Computed values

HSE06 at r²SCAN's lattice gives B on Si's site next to interstitial F in diamond cubic Si (space group Fd-3m) (charge 0, C1 but nearly Cs symmetry, local vibrational mode: the highest of 4, mainly a stretch of Si-B) a vibrational wavenumber in the harmonic approximation using a cell with 64 sites and a single k point of 676 cm⁻¹.

r²SCAN+rVV10 predicts that the band of the torsion of CH3 bonded to N (mixed with the skeletal bend at Si bonded to two C, N and O; skeletal bend at Si bonded to four O; 2 modes per cell) at the reacting site after the step O-H* + SiMe3(NMe2) → O-SiMe2(NMe2)* + CH4 on amorphous SiO2 with 4.1 OH per nm² (1.5 nm² cell) (remark: such values missed their lab check in r2SCAN+rVV10; one small patch, and a learned potential made the glass; noisy force constants; the product may have lower forms; less sure, as it couples to atoms that were held) has an intensity-weighted centroid of the harmonic frequencies of 329 cm⁻¹ and a harmonic wavenumber after deuteration (H → D) of 265 cm⁻¹.